First-principles data

DFT (r2SCAN) predicts that the yttrium bismuth oxide YBiO3 (No. 62) has an electronic part of the relative permittivity (εel) of 5.10, an ε0 − ε∞ of 22.7, a real part of the refractive index of 2.26, a double refraction of 0.069, a R (below Eg) of 0.149 and a clamped-ion polarisability of 10.4 Å³ per formula unit.

DFT (r2SCAN) predicts that the strontium calcium nitride SrCa2N2 (No. 164) has a maximum polar LO phonon wavenumber of 535 1/cm.

r2SCAN + SOC gives HgCdTeSe (No. 160) (remark: The undoped crystal's own electrons and holes change the coefficient by 10 μV/K or more up to 10¹⁹ per cm³ at 300 K, up to 10¹⁹ at 600 K and up to 10²⁰ at 900 K, and the second set's often at heavier doping and lower temperature too. Those values, of which some even have their sign reversed, hang on the overlap, and on giving electrons and holes the same relaxation time. r2SCAN can close a real gap. HSE06 gives these bands a gap of 0.10 eV) a σ/τ (undoped, 300 K) of 0.63 ×10¹⁸ per Ω m s, a σ/τ (undoped, 600 K) of 1.6 ×10¹⁸ per Ω m s and a σ/τ (undoped, 900 K) of 2.8 ×10¹⁸ per Ω m s.

DFT (r2SCAN) predicts that the gallium aluminum nitride GaAl2N3 (No. 8) has a mean Ga on-site force constant of 319 N/m, a mean Al on-site force constant of 343 N/m and a mean N on-site force constant of 334 N/m.

DFT (r2SCAN) gives EuTaO4 (P2/c) (at 600 K) a third-order anharmonic force in classically sampled thermal configurations as a percent of the harmonic force of 21, a percent of heat-carrying phonon scattering due to four-phonon processes of 8 and a Wigner coherence term as a percentage of total κL of 12.

DFT (r2SCAN) predicts that the potassium sodium chromium oxide K3NaCr2O8 (No. 15) has a phonon cutoff frequency of 1020 1/cm, an average phonon frequency of 341 1/cm, a Debye temperature from the mean phonon frequency of 654 K, a largest gap in the phonon spectrum of 474 1/cm, a phonon zero-point energy EZP of 63.4 meV per atom and a specific heat at constant volume at 298 K of 0.728 J/g·K.

DFT (r2SCAN) gives AgP2 (silver diphosphide) (No. 14) a mean Ag on-site force constant of 58 N/m and a mean P on-site force constant of 194 N/m.

r2SCAN+rVV10 gives Ba2MgAsP (No. 36) a root-mean-square displacement of arsenic atoms along a at 298 K of 0.094 angstrom, an rms displacement u_rms of As along [010] at T = 298 K of 0.104 angstrom, a root-mean-square displacement of arsenic along the c axis at 298 K of 0.095 angstrom, a root-mean-square displacement of phosphorus atoms along a at 298 K of 0.091 angstrom, an rms displacement u_rms of P along [010] at T = 298 K of 0.104 angstrom and a root-mean-square displacement of phosphorus along the c axis at 298 K of 0.112 angstrom.

DFT (r2SCAN) gives Li3PS4 (Pmn21) a refractive index na (E ∥ a) of 1.960, an index of refraction for b-polarized light of 1.957 and a refractive index for light polarized along the c axis of 1.980.

DFT (r2SCAN) predicts that the calcium titanium oxide Ca6TiO8 (No. 225) has an electron Fröhlich parameter αe of 4.18, an electron polaron binding energy Ep of 318 meV, a m*_pol (electron) of 6.1 m_e, a Fröhlich polaron coupling constant for holes of 4.55, a hole polaron binding energy of 349 meV and a polaron-renormalized hole effective mass of 9.7 m_e.

DFT (r2SCAN) predicts that Hf7ZrO16 (P-1) has a volume per atom of 12 Å³/atom.

r2SCAN+rVV10 predicts that Mo2TeSe3 (P3m1) has a root-mean-square displacement of molybdenum along the c axis at 298 K of 0.068 angstrom, a u_rms of Mo perpendicular to c at 298 K of 0.070 angstrom, a root-mean-square displacement of tellurium along the c axis at 298 K of 0.074 angstrom, a u_rms of Te perpendicular to c at 298 K of 0.075 angstrom, a root-mean-square displacement of selenium along the c axis at 298 K of 0.073 angstrom and a u_rms of Se perpendicular to c at 298 K of 0.078 angstrom.